Simulation summary

| Crystal | Symmetry | Functional | Result |
|---|---|---|---|
| trigonal HfZrMoN$_{3}$ | No. 164 | PBEsol | density of states within about 0.4 eV of the Fermi level 0.467 states/eV per atom |
| rhombohedral InSn | No. 166 | revTPSS | density of states within about 0.2 eV of the Fermi level 0.474 states/eV per atom; mean Fermi velocity 13.46 10⁵ m/s; energy relative to the C2/m structure 1.69 meV/atom |
| cubic BaSrZrTiO$_{6}$ | No. 216 | MACE-MPA-0 (machine-learned potential) | shear modulus (Hill average) 76.42 GPa; Young's modulus (Hill average) 197.4 GPa; elastic constant C11 285.4 GPa; elastic constant C12 94.09 GPa; elastic constant C44 65.73 GPa |
| tetragonal VHfCN | No. 123 | PBE | elastic constant C12 165.9 GPa; elastic constant C13 110.6 GPa; elastic constant C33 652.5 GPa; elastic constant C44 164.3 GPa; Poisson's ratio (Hill average) 0.221; longitudinal speed of sound in a polycrystal 7.019 km/s |